r²SCAN gives rhombohedral SrZn3 (space group R-3m) a cell volume per atom of 23 Å³/atom. PET-MAD-S 1.6 (machine-learned potential) gives trigonal Ag6Ba2In (space group P-3m1) a cell volume per atom of 25 Å³/atom. GGA-PBEsol predicts that Ta4In (space group I4/m) has a cell volume per atom of 18 Å³/atom. PET-OMat-S (machine-learned potential) gives monoclinic Ba2SSe3V (space group P21) a cell volume per atom of 31 Å³/atom. r²SCAN gives NbVP8 (space group C2) a cell volume per atom of 17 Å³/atom. MACE-MPA-0 (machine-learned potential) predicts that delafossite O2PdRh has a cell volume per atom of 13 Å³/atom. r²SCAN gives Ti3AlN (space group Cmcm) a cell volume per atom of 14 Å³/atom. GGA-PBEsol gives monoclinic Cu6Pd2Sn3 (space group C2/m) a cell volume per atom of 15 Å³/atom.